CsMgAs in P4/nmm, tetragonal; r²SCAN+rVV10 shifted to the HSE06 gap; refractive index extrapolated to infinite wavelength 2.56; ε∞ 6.55; index of refraction at 589 nm 2.89; zero-frequency electronic birefringence Δn(0) 0.049; Δn(589 nm) 0.131; optical absorption edge at 1 μm⁻¹ (direct transitions only) 2.08 eV
YbHAt in P4/nmm; r²SCAN shifted to the HSE06 gap+SOC; refractive index extrapolated to infinite wavelength 2.48; ε∞ 6.15; index of refraction at 589 nm 3.04; zero-frequency electronic birefringence Δn(0) 0.078; Δn(589 nm) 0.204; optical absorption edge at 1 μm⁻¹ (direct transitions only) 2.03 eV
Na2Mn2TiS6 in C2/m; r²SCAN shifted to the HSE06 gap; refractive index extrapolated to infinite wavelength 2.96; ε∞ 8.76; index of refraction at 589 nm 3.01; zero-frequency electronic birefringence Δn(0) 0.943; Δn(589 nm) 1.320; optical absorption edge at 1 μm⁻¹ (direct transitions only) 1.48 eV
SrNiOsO6 in P312, trigonal; r²SCAN+U shifted to the HSE06 gap; refractive index extrapolated to infinite wavelength 2.68; ε∞ 7.16; index of refraction at 589 nm 2.71; zero-frequency electronic birefringence Δn(0) 0.409; Δn(589 nm) 0.158; optical absorption edge at 1 μm⁻¹ (direct transitions only) 1.25 eV
Rb4AuHBr2 in P2/m, monoclinic; r²SCAN+rVV10 shifted to the HSE06 gap; refractive index extrapolated to infinite wavelength 1.73; ε∞ 2.99; index of refraction at 589 nm 1.79; zero-frequency electronic birefringence Δn(0) 0.011; Δn(589 nm) 0.019; Abbe number Vd 16
Mg4Mo2O9 in C2/c, monoclinic; r²SCAN+U shifted to the HSE06 gap; refractive index extrapolated to infinite wavelength 2.14; ε∞ 4.57; index of refraction at 589 nm 2.28; zero-frequency electronic birefringence Δn(0) 0.079; Δn(589 nm) 0.322; optical absorption edge at 1 μm⁻¹ (direct transitions only) 1.91 eV
MgCoGeO4 in Imma, orthorhombic; r²SCAN+U shifted to the HSE06 gap; refractive index extrapolated to infinite wavelength 1.86; ε∞ 3.47; index of refraction at 589 nm 1.89; zero-frequency electronic birefringence Δn(0) 0.031; Δn(589 nm) 0.034; Abbe number Vd 40
C2H2N6 in P2_1/c, monoclinic; r²SCAN+rVV10 shifted to the HSE06 gap; refractive index extrapolated to infinite wavelength 1.88; ε∞ 3.53; index of refraction at 589 nm 1.93; zero-frequency electronic birefringence Δn(0) 0.623; Δn(589 nm) 0.692; Abbe number Vd 22